Formula & Space group & Case & Theory & Remark & Electron effective mass [electron masses] & experimental value \\
\hline
CdMg$_{7}$S$_{6}$Se$_{2}$ & P3m1 & +3% equibiaxial strain in (0001), other strain components zero & MS0 & - & 0.33 & - \\
C$_{6}$HF$_{5}$O & Cc & uniaxial ε_[100] = -3%, ε$_{⊥}$ = 0 & DFT (LDA) & - & 0.96 & - \\
SnPt$_{3}$S$_{8}$ & C2/m & - & rev-vdW-DF2 & doubtful & 0.45 & - \\
Rb$_{2}$CaH$_{4}$ & I4/mmm & - & DFT-PBEsol & - & 0.75 & - \\
MgVPO$_{6}$ & Cm & - & hybrid DFT (HSE06) & - & 2.35 & - \\
ilmenite-type zinc metasilicate & - & +2.4% uniaxial deformation along [0001] & hybrid DFT (HSE06) & - & 0.36 & - \\
MgCd$_{2}$ZnTe$_{4}$ & P$\bar{4}$2m & - & HSEsol & - & 0.12 & - \\
osmium tetraphosphide & C222$_{1}$ & - & HSE12 & - & 0.33 & - \\
barium monoxide & Pm$\bar{3}$m & keeping the SrO lattice & AK13 & - & 0.47 & unstrained BaO (phase not stated): electron mass 0.59 m_e (600 K, Hall mobility) \\
CsGaTe$_{2}$ & Ama2 & - & mBJ & - & 1.01 & - \\
sulphur & P3$_{2}$21 & +4.5% equibiaxial strain in (11$\bar{2}$0), other strain components zero & DFT (r2SCAN) & doubtful & 0.70 & - \\
Zn$_{2}$CdPb$_{4}$STe$_{6}$ & Cm & - & DFT (r2SCAN) & - & 0.37 & - \\
Ba$_{2}$TlPCl$_{2}$ & P$\bar{6}$m2 & - & DFT (r2SCAN) & doubtful & 0.45 & - \\
Ge$_{2}$ZrF$_{8}$ & C2/m & +0.5% uniaxial deformation along [010] & rev-vdW-DF2 & doubtful & 1.35 & - \\
NO2 & P-1 & at 1.5 GPa & r2SCAN+D3(BJ) & doubtful & 2.71 & - \\
YHCl$_{2}$ & P6$_{3}$/mmc & uniaxial ε_[1$\bar{1}$00] = +1%, ε$_{⊥}$ = 0 & rVV10 & - & 0.81 & - \\
C$_{2}$H$_{4}$N$_{2}$Se$_{2}$ & P2$_{1}$/c & external pressure of 1 GPa & HSE06+D3 & - & 1.29 & - \\
CCl$_{3}$F$_{3}$Si & C2/m & - & r2SCAN+D3(BJ)-ATM & - & 2.12 & - \\
LiMgFeO$_{3}$ & Imm2 & -1.5% uniaxial deformation along [001] & DFT-PBEsol & doubtful: it relaxed to a cell whose proportions differ from the given one's by over 8% & 2.53 & - \\
Mg3Cd3S4Se2 & P3m1 & -1.5% biaxial strain in the (0001) plane & GAM & - & 0.21 & - \\
Li$_{7}$TaO$_{6}$ & R3 & +4.5% shear deformation between [11$\bar{2}$0] and [1$\bar{1}$00] & LMBJ & doubtful & 5.57 & - \\
BaVAsO$_{6}$ & P312 & - & MGGAC & - & 1.17 & - \\
Ba$_{4}$Ti$_{3}$O$_{10}$ & I4/mmm & keeping the Ba$_{4}$Ge$_{3}$O$_{10}$ lattice & DFT (r2SCAN) & - & 0.67 & - \\
Pb$_{4}$CdS$_{4}$Te & I4/m & - & revTPSS & - & 0.23 & - \\
RbAlS$_{2}$ & C2/c & - & DFT (r2SCAN) & - & 0.34 & - \\
Lu2CoCuO6 & R-3 & - & DFT (r2SCAN) & doubtful & 7.60 & - \\
K3Rb3H4Cl2 & C2 & - & vdW-DF2 & - & 0.64 & - \\
SrPtTeO$_{6}$ & P312 & - & mBJ & doubtful & 2.22 & - \\
CdSiN$_{2}$ & I$\bar{4}$2d & -1.2% (001) biaxial strain & DFT-PBEsol & - & 0.31 & - \\
PbLaFeSnO6 & Pc & - & DFT-PBEsol & not the ground state & 1.51 & - \\
AlSnTe3 & P-31m & - & rev-vdW-DF2 & - & 0.08 & - \\
orthorhombic indium monosulfide & Pnnm & - & DFT (LDA) & - & 0.23 & electron mass 0.4 m_e (orthorhombic) \\